First-principles data

compound	space group	functional	atomic volume [Å^3/atom]
tetragonal ordered YCd0.5Mg0.5AsO	P-4m2, #115	SevenNet-0 (machine-learned potential)	19.0
monoclinic ordered La2CoSi0.5Ge1.5	Cm, #8	PET-OMat-S (machine-learned potential)	23.1
monoclinic AlGeSe	C2/m, #12	PET-OMat-S+D3(BJ) (machine-learned potential)	24.0
rhombohedral rubidium chromium selenide (RbCrSe2)	R3m, #160	DFT-HSE06	24.9
tetragonal zirconium titanium germanide (Zr2TiGe2)	P4/mbm, #127	DFT-PBEsol	18.0
V2ZnN	P63/mmc	r2SCAN+rVV10	11.4
tetragonal YPtAu2 intermetallic	I4/mmm, #139	SevenNet-0 (machine-learned potential)	19.1
orthorhombic Ca2MgSbBi	Cmc2_1, #36	DFT-r2SCAN	30.6